First-principles data

## K6AlBi3 (P21/m)
r²SCAN+rVV10 results
average Bader volume of K: 25.4 Å3
average Bader volume of Al: 19.4 Å3
average Bader volume of Bi: 69.2 Å3

## Tl2TiI6O18 (No. 148)
DFT (r2SCAN) results
average Bader volume of Tl: 28.1 Å3
average Bader volume of Ti: 6.9 Å3
average Bader volume of I: 16.5 Å3
average Bader volume of O: 15.1 Å3

## Au3RuY4 (No. 123)
DFT (r2SCAN) results
average Bader volume of Y: 15.3 Å3
average Bader volume of Ru: 27.3 Å3
average Bader volume of Au: 29.6 Å3

## GaRhNiMg (No. 216)
DFT (r2SCAN) results
average Bader volume of Mg: 4.9 Å3
average Bader volume of Ni: 14.7 Å3
average Bader volume of Rh: 20.3 Å3
average Bader volume of Ga: 13.2 Å3